Formula & Symmetry & measured & Theory & Remark & Result \\
\hline
LaScGe & I4/mmm & - & DFT-r2SCAN & - & ρ$_{calc}$ 5.45 g/cm³; ΔE vs. competing phases -39 meV/atom; D(E$_F$) 0.51 per eV per atom \\
LaThO2N & P3m1 & - & DFT-HSE06 & - & theoretical band-gap energy 3.81 eV \\
rhombohedral PbZrO$_3$ & R3c & PbZrO3 (Pbam): density 8.3 g/cm³ & r2SCAN+rVV10 & - & ρ$_{calc}$ 8.04 g/cm³; ΔE vs. competing phases 27 meV/atom; crystal binding energy relative to isolated atoms 6.29 eV per atom \\
tetragonal UAsN & P4/nmm & - & DFT-r2SCAN & - & ΔE$_f$ -1.21 eV per atom \\
orthorhombic scandium titanium ruthenium arsenide (Sc$_2$Ti$_2$Ru$_7$As$_6$) & Fmmm & - & DFT-r2SCAN & - & average volume per atom 15.3 Å3/atom \\
monoclinic silver ruthenium fluoride (AgRuF$_7$) & Cm & - & DFT-r2SCAN & - & ΔE$_f$ -1.71 eV per atom \\
tetragonal Ca$_2$BrClF$_2$ & P4mm & - & r2SCAN+rVV10 & - & theoretical band-gap energy 5.90 eV \\
NaRh6Ge4 & P-6m2 & - & DFT-PBEsol & - & ΔE$_f$ -0.52 eV per atom \\
Ac2ThSnSe3 & Cc & - & DFT-HSE06 & - & theoretical band-gap energy 0.56 eV \\
Tb3Ni2Sb2As & R3m & - & DFT-r2SCAN & 4f moments left out & magnetic moment per atom 0.00 μB per atom \\
Fe23B3C3 & R3m & - & DFT-r2SCAN & - & largest atomic magnetic moment 3.09 μ_B; J$_s$ 2.25 T; magnitude of the spin polarisation of the Fermi-level density of states 40 %; magnetic energy difference ΔE = E$_{other}$ − E$_{FM}$ (lowest-energy other order) 46 meV per magnetic atom \\
rhombohedral Pt$_3$SbSe$_5$ & R3 & - & DFT-r2SCAN & - & average volume per atom 21.6 Å3/atom \\